Calculations on AlN (space group #186) (wurtzite phase, under pure shear stress on the (11-22) plane in the [11-2-3] direction) with r2SCAN yield a strain along the plane normal under 1.4% shear of 0.0 %, a strain along the plane normal under 3.5% shear of 0.0 %, a strain along the plane normal under 7% shear of 0.2 %, a strain along the plane normal under 10.5% shear of 0.4 %, a strain along the plane normal under 12.2% shear of 0.5 % and a strain along the plane normal under 14% shear of 0.6 %.

Calculations on Ge (space group #227) (sheared along [1-10] on (111), cell otherwise free to relax) with r2SCAN yield a strain along the plane normal under 1.4% shear of 0.0 %, a strain along the plane normal under 3.5% shear of 0.0 %, a strain along the plane normal under 7% shear of 0.1 %, a strain along the plane normal under 10.5% shear of 0.3 %, a strain along the plane normal under 14% shear of 0.5 % and a strain along the plane normal under 17.5% shear of 0.7 %.

With r2SCAN, we obtain for an ordered alloy with Be on 1 of 16 Si sites in Si (space group Fd-3m) (neutral Si15Be cell of symmetry F-43m, in shear on (111) along [11-2], other stresses relaxed) a strain along the plane normal under 42% shear of -1.8 %.

Calculations on ZrO$_2$ (space group #137) (tetragonal structure, in shear on (010) along [001], other stresses relaxed) with r2SCAN yield a strain along the plane normal under 1.4% shear of 0.0 %, a strain along the plane normal under 2.4% shear of 0.1 %, a strain along the plane normal under 3% shear of 0.2 %, a strain along the plane normal under 3.5% shear of 0.2 %, a strain along the plane normal under 4.4% shear of 0.4 % and a strain along the plane normal under 5.2% shear of 0.5 %.

With r2SCAN, we obtain for Al (space group #225) (sheared along [1-10] on (111), cell otherwise free to relax) (remark: past the first instability in r2SCAN) a strain along the plane normal under 17.5% shear of 2.8 %, a strain along the plane normal under 18.6% shear of 3.1 %, a strain along the plane normal under 21% shear of 3.8 % and a strain along the plane normal under 24.5% shear of 4.5 %.

Calculations on Ni (space group Fm-3m) (in shear on (111) along [11-2], other stresses relaxed) with PBEsol yield a strain along the plane normal under 15.8% shear of 1.2 % and a strain along the plane normal under 17.5% shear of 1.4 %.

With r2SCAN, we obtain for SiO2 (space group P3121) (α-quartz structure, in shear on (0001) along [-12-10], other stresses relaxed) (remark: the indices depend on the axes' setting, which may be turned 180° about c from the usual one) a strain along the plane normal under 1.4% shear of 0.0 %, a strain along the plane normal under 3.5% shear of 0.0 %, a strain along the plane normal under 7% shear of -0.2 % and a strain along the plane normal under 10.5% shear of -0.5 %.

With r2SCAN, we obtain for Rh (space group Fm-3m) (in shear on (110) along [001], other stresses relaxed) (remark: run without spin, though a magnetic state lies lower at the highest stress; past the first instability in r2SCAN) a strain along the plane normal under 14% shear of 0.8 %, a strain along the plane normal under 17.5% shear of 1.2 %, a strain along the plane normal under 21% shear of 1.6 %, a strain along the plane normal under 24.5% shear of 2.0 %, a strain along the plane normal under 28% shear of 2.2 % and a strain along the plane normal under 29.8% shear of 2.2 %.

Calculations on InP (space group F-43m) (in shear on (111) along [11-2], other stresses relaxed) with r2SCAN yield a strain along the plane normal under 42% shear of -2.6 % and a strain along the plane normal under 45.5% shear of -3.1 %.

With r2SCAN, we obtain for Al2O3 (space group R-3c) (corundum-type structure, in biaxial tension in (0001), equal strains in the plane, free along its normal) a through-thickness strain at 12% equibiaxial strain of -4.8 % and a through-thickness strain at 14% equibiaxial strain of -5.4 %.

Calculations on MgO (space group Fm-3m) (in shear on (110) along [001], other stresses relaxed) with r2SCAN (remark: past the first instability in r2SCAN) yield a strain along the plane normal under 31.5% shear of -3.2 %, a strain along the plane normal under 33.8% shear of -4.0 %, a strain along the plane normal under 35% shear of -4.5 %, a strain along the plane normal under 36.8% shear of -5.4 % and a strain along the plane normal under 38.5% shear of -7.0 %.

Calculations on Ir (space group #225) (sheared along [-1-12] on (111), cell otherwise free to relax) with r2SCAN yield a strain along the plane normal under 1.4% shear of 0.0 %, a strain along the plane normal under 3.5% shear of 0.1 %, a strain along the plane normal under 7% shear of 0.4 %, a strain along the plane normal under 10.5% shear of 1.0 % and a strain along the plane normal under 14% shear of 1.8 %.

Calculations on SiC (space group P63mc) (4H polytype, in shear on (11-20) along [0001], other stresses relaxed) with r2SCAN yield a strain along the plane normal under 21% shear of -1.4 %, a strain along the plane normal under 24.5% shear of -1.9 %, a strain along the plane normal under 28% shear of -2.4 % and a strain along the plane normal under 31.5% shear of -3.1 %.

Calculations on Ta (space group #229) (stretched equally in all directions within (111), thickness unconstrained) with r2SCAN (remark: past the first instability in r2SCAN) yield a through-thickness strain at 8% equibiaxial strain of -7.5 %, a through-thickness strain at 10% equibiaxial strain of -8.5 %, a through-thickness strain at 12% equibiaxial strain of -9.2 %, a through-thickness strain at 14% equibiaxial strain of -9.7 %, a through-thickness strain at 16% equibiaxial strain of -10.2 % and a through-thickness strain at 18% equibiaxial strain of -10.7 %.

With r2SCAN, we obtain for WSi$_2$ (space group #139) (C11b structure, (110)[1-11] shear at a constant hydrostatic pressure of 4 GPa, other stress components relaxed, stress and strain relative to the hydrostatic state) a strain along the plane normal under 21% shear of 3.0 %, a strain along the plane normal under 24.5% shear of 3.8 % and a strain along the plane normal under 28% shear of 4.7 %.

Calculations on TaAl$_3$ (space group #139) (D022 structure, in shear on (010) along [100], other stresses relaxed) with r2SCAN yield a strain along the plane normal under 1.4% shear of 0.0 %, a strain along the plane normal under 3.5% shear of 0.2 %, a strain along the plane normal under 7% shear of 0.7 %, a strain along the plane normal under 10.5% shear of 1.5 %, a strain along the plane normal under 14% shear of 2.5 % and a strain along the plane normal under 17.5% shear of 3.9 %.

Calculations on W (space group Im-3m) (under a constant hydrostatic tension of 2 GPa, in shear on (112) along [-1-11], other stresses relaxed, stress and strain counted from the hydrostatic state) with r2SCAN yield a strain along the plane normal under 19.2% shear of 1.8 % and a strain along the plane normal under 21% shear of 2.0 %.

With r2SCAN, we obtain for Ag (space group #225) (sheared along [1-10] on (110), cell otherwise free to relax) a strain along the plane normal under 1.4% shear of 0.0 %, a strain along the plane normal under 3.5% shear of -0.2 %, a strain along the plane normal under 7% shear of -0.6 %, a strain along the plane normal under 10.5% shear of -1.1 %, a strain along the plane normal under 12.2% shear of -1.5 % and a strain along the plane normal under 14% shear of -1.9 %.

Calculations on GaN (space group #186) (wurtzite phase, under pure shear stress on the (10-11) plane in the [-12-10] direction) with r2SCAN yield a strain along the plane normal under 21% shear of 0.7 %, a strain along the plane normal under 24.5% shear of 0.9 %, a strain along the plane normal under 28% shear of 1.3 %, a strain along the plane normal under 31.5% shear of 1.6 %, a strain along the plane normal under 33.2% shear of 1.9 % and a strain along the plane normal under 35% shear of 2.1 %.

With r2SCAN, we obtain for Ru (space group #194) (stretched equally in all directions within (10-10), thickness unconstrained) (remark: past the first instability in r2SCAN) a through-thickness strain at 6% equibiaxial strain of -3.4 %, a through-thickness strain at 8% equibiaxial strain of -4.4 %, a through-thickness strain at 10% equibiaxial strain of -5.5 %, a through-thickness strain at 12% equibiaxial strain of -6.7 %, a through-thickness strain at 13% equibiaxial strain of -7.5 % and a through-thickness strain at 14% equibiaxial strain of -8.4 %.

Calculations on Mo (space group #229) (stretched equally in all directions within (110), thickness unconstrained) with r2SCAN yield a through-thickness strain at 10% equibiaxial strain of -9.8 %, a through-thickness strain at 11% equibiaxial strain of -11.3 % and a through-thickness strain at 12% equibiaxial strain of -12.8 %.

Calculations on MoSi$_2$ (space group #139) (C11b, (110) biaxial tension, in-plane ε$_1$ = ε$_2$, out-of-plane σ$_3$ = 0) with r2SCAN yield a through-thickness strain at 0.8% equibiaxial strain of -0.3 %, a through-thickness strain at 2% equibiaxial strain of -0.7 %, a through-thickness strain at 4% equibiaxial strain of -1.3 %, a through-thickness strain at 6% equibiaxial strain of -1.9 % and a through-thickness strain at 8% equibiaxial strain of -2.4 %.

Calculations on Si$_3$N$_4$ (space group #176) (structure type: β-Si$_3$N$_4$, biaxial loading, ε$_{xx}$ = ε$_{yy}$ > 0, σ$_{zz}$ = 0, z ⊥ (11-20)) with r2SCAN yield a through-thickness strain at 12% equibiaxial strain of -8.4 %, a through-thickness strain at 14% equibiaxial strain of -9.9 % and a through-thickness strain at 16% equibiaxial strain of -11.5 %.